Computed values

YIr2 on ZnO(10-10) was studied in r2SCAN, where its interfacial energy γ equals -0.83 J m⁻².
Within r2SCAN, the Ni$_{2}$Ga$_{3}$–AlN(000$\bar{1}$) interface is found to have an interfacial energy γ of 2.31 J m⁻².
ZrAs on ZnO(0001) was studied in r2SCAN, where its interfacial energy γ equals -3.16 J m⁻².
RuB2 on AlN(0001) was studied in r2SCAN, where its interfacial energy γ equals 2.63 J m⁻².
the Y$_{2}$In–SiGe(100) interface was studied in r2SCAN, where its interfacial energy γ equals -1.07 J m⁻².
the WIr–InGaAs$_{2}$(001) interface was studied in r2SCAN, where its interfacial energy γ equals 1.39 J m⁻².
Within r2SCAN, the TaB–AlN(000$\bar{1}$) interface is found to have an interfacial energy γ of 3.25 J m⁻².
the CuAl–Si(110) interface was studied in r2SCAN, where its interfacial energy γ equals 1.22 J m⁻².
the Hf$_{4}$CuSi$_{4}$–c-BN(110) interface was studied in r2SCAN, where its interfacial energy γ equals 2.71 J m⁻².
Within r2SCAN, the Pd$_{3}$Pb–ZnS(001) interface is found to have an interfacial energy γ of 1.11 J m⁻².
Within r2SCAN, the TaAl$_{3}$–Ge(111) interface is found to have an interfacial energy γ of 1.26 J m⁻².
the Sc$_{3}$In–GaN(10$\bar{1}$0) interface was studied in r2SCAN, where its interfacial energy γ equals -3.26 J m⁻².
Within r2SCAN, NbGa3 on AlN(10-10) is found to have an interfacial energy γ of 2.36 J m⁻².
the Hf$_{2}$Ni–β-Ga$_{2}$O$_{3}$(100) interface was studied in r2SCAN, where its interfacial energy γ equals -3.64 J m⁻².
Nb6C5 on InGaP2(110) was studied in r2SCAN, where its interfacial energy γ equals 0.93 J m⁻².
Within r2SCAN, the Hf$_{5}$Ge$_{3}$–Si(110) interface is found to have an interfacial energy γ of 0.65 J m⁻².
Within r2SCAN, the CoAl–GaSb(100) interface is found to have an interfacial energy γ of 1.38 J m⁻².
Within r2SCAN, the V–F-terminated diamond(110) interface is found to have an interfacial energy γ of -2.04 J m⁻².
HfRu on CdSe(0001) was studied in r2SCAN, where its interfacial energy γ equals 0.32 J m⁻².
the GdB$_{6}$–AlGaSb$_{2}$(110) interface was studied in r2SCAN, where its interfacial energy γ equals 0.84 J m⁻².
Within r2SCAN, the ZrOs–AlN(000$\bar{1}$) interface is found to have an interfacial energy γ of 2.43 J m⁻².
Within r2SCAN, LuSi on InAlAs2(001) is found to have an interfacial energy γ of 0.00 J m⁻².
Within r2SCAN, the Ti$_{3}$Pt$_{5}$–3C-SiC(110) interface is found to have an interfacial energy γ of 1.78 J m⁻².
LaSi on Si(001), with segregated B was studied in r2SCAN, where its interfacial energy γ equals 0.66 J m⁻².